First-principles data

ScNbNi₆ (Pmm2) / DFT-r2SCAN / product of resistivity and electron mean free path along the least favourable axis 18.5 ×10⁻¹⁶ Ω m²
C3H5N5 (P21/c) / r2SCAN+rVV10 / formation enthalpy 0.08 eV atom⁻¹
Mn3V2Si3O12 (P-1) / r2SCAN+U shifted to the HSE06 gap / principal index of refraction at λ = 589 nm with vibration direction 59° from c 1.87 / n (λ = 589 nm, E at 21° to b) 1.88 / index of refraction at 19° to the a-axis for a wavelength of 589 nm 1.89
Pd7ZnSb2 (I4/mmm) / DFT-r2SCAN / mean net atomic charge of Pd from Bader analysis -0.25 e / mean net atomic charge of Zn from Bader analysis 0.56 e / mean net atomic charge of Sb from Bader analysis 0.61 e
C₁₈H₁₃Br (P-1) / r2SCAN+rVV10 shifted to the HSE06 gap / absorption threshold for vertical transitions at α = 1 μm⁻¹ 4.13 eV / calculated E_onset − Eg 0.02 eV / absorption threshold for vertical transitions at α = 10 μm⁻¹ 4.31 eV / direct optical absorption coefficient α at λ = 589 nm 0.00 per μm / ideal solar cell efficiency for a 0.5 μm thick absorber with direct absorption only 0.0 %
Ca₂TaNbN₄ (P2/m) / DFT-r2SCAN / compression modulus 209 GPa
Al₂TeO₆ (Pnnm) / DFT-r2SCAN / 2p orbital population per O atom (occupied states) 5.1 / occupied O 2p band center relative to the valence band maximum -2.89 eV
CuPt-ordered InAs₀.₅P₀.₅ / DFT-HSE06 / calculated VBM–CBM gap 0.83 eV
La8In2Al (C2/m) / DFT-r2SCAN / 5p orbital population per In atom (occupied states) 2.2 / occupied In 5p band center relative to the Fermi level -1.39 eV / 3p orbital population per Al atom (occupied states) 2.0 / occupied Al 3p band center relative to the Fermi level -1.41 eV
LiAsF6·3H2O (P63mc) / r2SCAN+rVV10 shifted to the HSE06 gap / long-wavelength refractive index 1.42 / high-frequency dielectric constant 2.02 / n(589 nm) 1.43 / optical birefringence (λ → ∞) 0.026 / birefringence at a wavelength of 589 nm 0.026 / Abbe number (νd) 99
CaPd₃Sb₂ (C2/m) / DFT-r2SCAN / L* (CIELAB colour) 73 / a* value 5 / b* (CIELAB color) 7 / CIELAB chroma C* 9
Hf₂SnP (R3m) / DFT-r2SCAN / unscreened Drude plasma frequency ħω_p 4.52 eV / unscreened plasma energy (minimum over polarisation directions) 3.48 eV / lowest-energy plasmon 18.22 eV / opaque-surface solar absorptance α_sol 46 % / VLT (10 nm film) 25 % / spectral width of the indefinite-permittivity range 0.00 eV
CsAgMnTe₂ (Cmme) / r2SCAN+rVV10 shifted to the HSE06 gap / n (E ∥ a, λ = 589 nm) 2.67 / refractive index along the b axis at 589 nm 2.57 / refractive index nc at 589 nm 2.63
germanium triphosphide (R-3m) / DFT-r2SCAN / unscreened Drude plasma frequency ħω_p 4.33 eV / unscreened plasma energy (minimum over polarisation directions) 3.86 eV / opaque-surface solar absorptance α_sol 52 % / VLT (10 nm film) 34 % / spectral width of the indefinite-permittivity range 0.00 eV / mean imaginary dielectric constant ε₂ due to interband transitions at wavelengths of 800 to 2500 nm 21
Mg2NH (I41/amd) / DFT-r2SCAN / magnitude of the N quadrupole coupling constant 0.208 MHz / highest N NQR frequency 0.156 MHz / hydrogen electric field gradient (Vzz) -0.32 ×10²¹ V/m² / EFG asymmetry parameter η at the H site 0.00 / magnitude of the H quadrupole coupling constant 0.022 MHz / highest H NQR frequency 0.017 MHz
LaGaF₆ (R-3m) / DFT-r2SCAN / mh* (ab plane) 1.9 mₑ / hole eff. mass (c direction) 12 mₑ
CsKHg2Sb2 (P-3m1) / r2SCAN+rVV10 / 5p orbital population per Cs atom (occupied states) 6.0 / occupied Cs 5p band center relative to the Fermi level -9.45 eV / 3p orbital population per K atom (occupied states) 6.0 / occupied K 3p band center relative to the Fermi level -14.63 eV / 5d orbital population per Hg atom (occupied states) 9.9 / occupied Hg 5d band center relative to the Fermi level -7.53 eV
U₂Ti₃Si₄ (P2₁/c) / DFT-r2SCAN / C11 195 GPa / C12 41.2 GPa / C13 59.5 GPa / C22 180 GPa / C23 56.5 GPa / C33 250 GPa
C₄H₆N₃NaO₆ (P2₁/c) / r2SCAN+rVV10 / 2p orbital population per C atom (occupied states) 2.3 / occupied C 2p band center relative to the valence band maximum -5.36 eV / 2p orbital population per O atom (occupied states) 4.8 / occupied O 2p band center relative to the valence band maximum -2.71 eV / 2p orbital population per N atom (occupied states) 3.3 / occupied N 2p band center relative to the valence band maximum -3.91 eV
Na₂C₂O₄N₈·3H₂O (C2) / DFT-r2SCAN / mean Na Bader volume 8.4 Å3 / mean C Bader volume 5.7 Å3 / mean O Bader volume 17.2 Å3 / mean N Bader volume 11.9 Å3 / mean H Bader volume 2.0 Å3
BaSm₂O₄ (Pnma) / DFT-r2SCAN (remark: 4f levels left out) / pressure derivative of the band gap -0.2 meV/GPa / calculated volume deformation potential of the band gap aV 0.02 eV / calculated volume deformation potential of the minimum direct band gap 0.02 eV / B 110 GPa
Zr₂Ti₂BiSb (I4mm) / DFT-r2SCAN / volume per atom 21.3 Å3/atom
Y5Au (C2/m) / DFT-r2SCAN / logarithmic derivative of the magnetic moment with respect to volume 2.47 / B 44.9 GPa
LaMgPd₂Al (I-4m2) / DFT-r2SCAN (remark: metallic, and in good metals electrons carry most of the heat) / electronic contribution to the thermal conductivity at 300 K (Wiedemann–Franz law) 34 W/m·K / ratio of bulk modulus to shear modulus 4.60 / vl 4.18 km/s / speed of sound (transverse waves) 1.71 km/s / mean sound velocity vm 1.94 km/s / Debye temperature θD 211 K / κL,min 0.56 W/m·K
CsNiTc2O8 (P-1) / r2SCAN+U / Tc–O nearest-neighbor distance 1.72 Å / Ni–O nearest-neighbor distance 2.02 Å / Cs–O nearest-neighbor distance 3.16 Å
NH₄TlBr₃ (P1) / r2SCAN+rVV10 / volume per atom 19.8 Å3/atom
CrHfTiO6 (P42nm) / r2SCAN+U / formation enthalpy -3.00 eV atom⁻¹
tantalum ditelluride (C2/m) / r2SCAN+rVV10 / Ta 5d partial density of states at the Fermi level per eV per Ta atom 0.035 / Te 5s partial density of states at the Fermi level per eV per Te atom 0.00 / Te 5p partial density of states at the Fermi level per eV per Te atom 0.009
Ca2Mn(AsO4)2·2H2O (P21/c) / r2SCAN+U / calcium electric field gradient (Vzz) 2.04 ×10²¹ V/m² / EFG asymmetry parameter η at the Ca site 0.77 / magnitude of the Ca quadrupole coupling constant 2.02 MHz / highest Ca NQR frequency 0.405 MHz / manganese electric field gradient (Vzz) 3.03 ×10²¹ V/m² / EFG asymmetry parameter η at the Mn site 0.46
C₈H₈DyNO₉ (P-1) / r2SCAN+rVV10 / ratio of bulk modulus to shear modulus 3.00 / vl 4.35 km/s / speed of sound (transverse waves) 2.09 km/s / mean sound velocity vm 2.35 km/s / Debye temperature θD 324 K / κL,min 1.0 W/m·K
BaAg₂OsBr₈ (P-1) / DFT-HSE06 / calculated VBM–CBM gap 1.33 eV
BaPbCr2O8 (C2/m) / r2SCAN shifted to the HSE06 gap / long-wavelength refractive index 2.07 / high-frequency dielectric constant 4.30 / n(589 nm) 2.18 / optical birefringence (λ → ∞) 0.099 / birefringence at a wavelength of 589 nm 0.125 / Abbe number (νd) 13